Simulation summary

crystal & space group & case & theory & result \\
\hline
vanadium aluminium carbide MAX phase & P6_3/mmc & Cl substitutional on C, site fraction 1/8 & r2SCAN+D3(BJ) & substitution energy E_sub 3.5 eV \\
NiAgS2 & P6_3/mmc & - & SG4 & mean density of states in a window of roughly ±0.2 eV centred on EF 0.641 states/eV per atom \\
ordered TaW0.8Mo0.2 & P4/mmm & - & EAM (force field) & elastic stiffness constant C44 115.3 GPa; VRH Poisson's ratio 0.316; longitudinal sound velocity vl (polycrystalline) 4.639 km/s; polycrystalline transverse sound velocity 2.407 km/s; elastic Debye temperature θD 313.4 K \\
TiNiSnS3 & P21/m & sheet, 1 layer & DFT (r2SCAN) & E_vac − EF 4.1 eV \\
SnPb4SSe4(010) slab & C2/m & 4.3 Å thick film & hybrid DFT (HSE06) & electron affinity 3.0 eV \\
InPtMg2Sr(100) slab & I4mm & 6.6 Å thick film & r2SCAN+SOC & E_vac − EF 3.4 eV \\
Hf2BiNaO6 & C2/m & vanadium substitutional on Hf, site fraction 1/6 & r2SCAN+D3(BJ) & total spin magnetic moment of the cell 1 μB \\
In6NP4As & R3 & - & hybrid DFT (HSE06) & direction-averaged hole mass mh (harmonic mean) 0.159 m_e \\